Calculated properties

gas-phase reaction HBr → Br + H
functional: a collision-limit estimate on r2SCAN-D4//PBE0-D3(BJ) with Lindemann falloff
remark: not checked against measurements
log10 of the upper-bound rate coefficient in s⁻¹ (300 °C, 100 Pa N2 buffer gas): -25.7

the gas-phase reaction C6H6 → cyclo[CCHCHCHCHCH] + H
functional: a collision-limit estimate on CCSD(T)//PBE0-D3(BJ) with Lindemann falloff
remark: not checked against measurements
log10 of the upper-bound rate coefficient in s⁻¹ (300 °C, 100 Pa N2 buffer gas): -25.2

gas-phase reaction Al(CH3)I2 → AlI2 + CH3
functional: a collision-limit estimate on ωB97M-V//PBE0-D3(BJ) with Lindemann falloff
remark: not checked against measurements
log10 of the upper-bound rate coefficient in s⁻¹ (300 °C, 100 Pa N2 buffer gas): -13.3

gas-phase reaction Pt(CH3)3Cp → Pt(CH3)2Cp + CH3
functional: a collision-limit estimate on ωB97M-V//PBE0-D3(BJ) with Lindemann falloff
remark: not checked against measurements
log10 of the upper-bound rate coefficient in s⁻¹ (300 °C, 100 Pa N2 buffer gas): -1.1

gas-phase reaction TiCl3 → TiCl2 + Cl
functional: a collision-limit estimate on CCSD(T)//PBE0-D3(BJ) with Lindemann falloff
remark: not checked against measurements
log10 of the upper-bound rate coefficient in s⁻¹ (300 °C, 100 Pa N2 buffer gas): -25.8

gas-phase reaction Co(CH2CHCH2)(CO)3 → Co(CO)3 + CH2CHCH2
functional: a collision-limit estimate on CCSD(T)//PBE0-D3(BJ) with Lindemann falloff
remark: not checked against measurements; a large T1 diagnostic; the program warned about an electronic state
log10 of the upper-bound rate coefficient in s⁻¹ (300 °C, 100 Pa N2 buffer gas): -5.4